At the transition-state theory on ωB97M-V//r2SCAN+rVV10 level, the reaction O-[C6H15Si]* + HfCl4 → O-HfCl3* + [C6H15Si]Cl at a full inhibitor layer of butyl(dimethylamino)dimethylsilane (bound by SiMe2(nBu)(NMe2) + H* → SiC6H15* + C2H7N; 2.5 per nm²) on non-crystalline HfO2 with 6.7 surface OH groups per square nanometer (cell footprint 1.19 nm², gas pressure set to 10 Pa) (remark: not checked against measurements; one patch of a glass that a learned potential made; with estimated vibrations) shows a log10 of the net rate per site in s⁻¹, ignoring competing reactions (150 °C) of -17.8, a log10 of the net rate per site in s⁻¹, ignoring competing reactions (250 °C) of -14.8 and a log10 of the net rate per site in s⁻¹, ignoring competing reactions (350 °C) of -12.8.